DFT results

MgIn2Te4 (space group I-4, tetragonal) by r2SCAN+rVV10 -> ΔHf -0.61 eV per atom
NiSn4 (space group I4_1/amd, tetragonal) by r2SCAN meta-GGA -> ΔHf 0.01 eV per atom
Ni12Pd4B (space group Im-3m, cubic) by r2SCAN meta-GGA -> ΔHf 0.01 eV per atom
Th3N4 (space group R-3m, rhombohedral) by r2SCAN meta-GGA -> ΔHf -1.84 eV per atom; vs measured: formation enthalpy -1305.4 kJ/mol (hexagonal, 298 K)